DFT results

[HSE] La2BiTe (11-20) (#166), 6.9 Å film (remark: doubtful: it includes the strain energy of another functional's geometry): surface energy per unit area = 0.84 J m-2